the gas-phase dissociation WCl(NH2) → WCl + NH2 / B2GP-PLYP-D3(BJ)//ωB97X-D3(BJ) (remark: not checked against measurements; a ground state's spin is unsure) / bond dissociation energy at 0 K: 4.26 eV
vapor-phase elimination of atomic Cl from TaCl3Br2 to give TaCl2Br2 / PBE0-D3(BJ)//ωB97X-D3(BJ) (remark: not checked against measurements) / bond dissociation energy at 0 K: 3.59 eV
vapor-phase elimination of atomic H from RhH(OAc)2 to give Rh(OAc)2 / ωB97M-V//ωB97X-D3(BJ) (remark: not checked against measurements) / bond dissociation energy at 0 K: 2.50 eV
vapor-phase elimination of atomic O from SeOF to give SeF / PBE0-D3(BJ)//ωB97X-D3(BJ) (remark: not checked against measurements) / bond dissociation energy at 0 K: 4.35 eV
dissociation of gaseous Co(O2CH)2 into Co(O2CH) and O2CH / r2SCAN-D4//ωB97X-D3(BJ) (remark: not checked against measurements) / bond dissociation energy at 0 K: 4.60 eV
gas-phase dissociation MoCp2(OH) → MoCp(OH) + Cp / ωB97M-V//ωB97X-D3(BJ) (remark: not checked against measurements) / bond dissociation energy at 0 K: 3.22 eV
vapor-phase elimination of atomic H from SnHI2 to give SnI2 / CCSD(T)//ωB97X-D3(BJ) (remark: not checked against measurements) / bond dissociation energy at 0 K: 1.20 eV
dissociation of gaseous AlCl(NH2) into AlCl and NH2 / r2SCAN-D4//ωB97X-D3(BJ) (remark: not checked against measurements) / bond dissociation energy at 0 K: 2.65 eV
the gas-phase dissociation dmbd → CH3CCH2 + CH3CCH2, parent molecule: 2,3-dimethyl-1,3-butadiene / PBE0-D3(BJ)//ωB97X-D3(BJ) (remark: not checked against measurements) / bond dissociation energy at 0 K: 4.47 eV
gas-phase dissociation Me-amd → CH3NC(CH3)N + CH3, parent molecule: the neutral radical of the N,N'-dimethylacetamidinato ligand / CCSD(T)//ωB97X-D3(BJ) (remark: not checked against measurements) / bond dissociation energy at 0 K: 3.13 eV
gas-phase dissociation InMe2(AsH3) → InMe(AsH3) + CH3 / B2GP-PLYP-D3(BJ)//ωB97X-D3(BJ) (remark: not checked against measurements) / bond dissociation energy at 0 K: 1.05 eV
gas-phase dissociation ZrCl3(SMe) → ZrCl3 + SMe / CCSD(T)//ωB97X-D3(BJ) (remark: not checked against measurements) / bond dissociation energy at 0 K: 3.61 eV
gas-phase dissociation HfCp(OMe) → Hf(OMe) + Cp / B2GP-PLYP-D3(BJ)//ωB97X-D3(BJ) (remark: not checked against measurements) / bond dissociation energy at 0 K: 4.40 eV
gas-phase dissociation AlMe3(OH2) → AlMe2(OH2) + CH3 / B2GP-PLYP-D3(BJ)//ωB97X-D3(BJ) (remark: not checked against measurements) / bond dissociation energy at 0 K: 3.60 eV
gas-phase dissociation SiCl3(StBu) → SiCl3 + StBu / PBE0-D3(BJ)//ωB97X-D3(BJ) (remark: not checked against measurements) / bond dissociation energy at 0 K: 3.63 eV
dissociation of gaseous Pt(C2H4)(CO)2 into Pt(CO)2 and C2H4 / B2GP-PLYP-D3(BJ)//ωB97X-D3(BJ) (remark: not checked against measurements) / bond dissociation energy at 0 K: 1.14 eV
gas-phase dissociation ZrEt → Zr + C2H5 / CCSD(T)//ωB97X-D3(BJ) (remark: not checked against measurements; a ground state's spin is unsure; an atom's spin-orbit lowering may be too small) / bond dissociation energy at 0 K: 2.39 eV
vapor-phase elimination of atomic F from MoF4Cl2 to give MoF3Cl2 / CCSD(T)//ωB97X-D3(BJ) (remark: not checked against measurements; some of this molecule's thresholds have a large triples correction) / bond dissociation energy at 0 K: 3.22 eV
dissociation of gaseous Ni(PF3)3 into Ni(PF3)2 and PF3 / PBE0-D3(BJ)//ωB97X-D3(BJ) (remark: not checked against measurements) / bond dissociation energy at 0 K: 1.60 eV
the gas-phase dissociation SiEt(NMe2) → Si(NMe2) + C2H5 / r2SCAN-D4//ωB97X-D3(BJ) (remark: not checked against measurements) / bond dissociation energy at 0 K: 2.58 eV
gas-phase dissociation Ru(CNMe) → Ru + CNMe, CNMe: methyl isocyanide / ωB97M-V//ωB97X-D3(BJ) (remark: not checked against measurements; an atom's spin-orbit lowering may be too small) / bond dissociation energy at 0 K: 1.74 eV
dissociation of gaseous IrF3(NH2) into IrF3 and NH2 / CCSD(T)//ωB97X-D3(BJ) (remark: not checked against measurements) / bond dissociation energy at 0 K: 3.11 eV
gas-phase dissociation AlBr3(thf) → AlBr2(thf) + Br, thf: tetrahydrofuran / PBE0-D3(BJ)//ωB97X-D3(BJ) (remark: not checked against measurements) / bond dissociation energy at 0 K: 4.48 eV
gas-phase dissociation RuCp(dmpd) → RuCp + dmpd, dmpd: 2,4-dimethylpentadienyl / PBE0-D3(BJ)//ωB97X-D3(BJ) (remark: not checked against measurements) / bond dissociation energy at 0 K: 5.05 eV
gas-phase dissociation Mo(acac) → Mo + acac, acac: acetylacetonato / ωB97M-V//ωB97X-D3(BJ) (remark: not checked against measurements; a ground state's spin is unsure) / bond dissociation energy at 0 K: 3.13 eV
vapor-phase elimination of atomic O from PtOCl2 to give PtCl2 / r2SCAN-D4//ωB97X-D3(BJ) (remark: not checked against measurements; a ground state's spin is unsure) / bond dissociation energy at 0 K: 2.94 eV
vapor-phase elimination of atomic Br from ScCl2Br to give ScCl2 / B2GP-PLYP-D3(BJ)//ωB97X-D3(BJ) (remark: not checked against measurements) / bond dissociation energy at 0 K: 4.67 eV
the gas-phase dissociation SiH2(PH3) → SiH(PH3) + H / CCSD(T)//ωB97X-D3(BJ) (remark: not checked against measurements) / bond dissociation energy at 0 K: 3.20 eV
gas-phase dissociation AlH(nPr) → AlH + nPr / PBE0-D3(BJ)//ωB97X-D3(BJ) (remark: not checked against measurements) / bond dissociation energy at 0 K: 1.84 eV
gas-phase dissociation GeH3(NHtBu) → GeH3 + NHtBu / B2GP-PLYP-D3(BJ)//ωB97X-D3(BJ) (remark: not checked against measurements) / bond dissociation energy at 0 K: 3.35 eV
the gas-phase dissociation MgH(OMe) → MgH + OCH3 / CCSD(T)//ωB97X-D3(BJ) (remark: not checked against measurements) / bond dissociation energy at 0 K: 4.27 eV
gas-phase dissociation B(OEt)2 → B(OEt) + OEt / B2GP-PLYP-D3(BJ)//ωB97X-D3(BJ) (remark: not checked against measurements; a structure keeps a stray imaginary mode) / bond dissociation energy at 0 K: 3.65 eV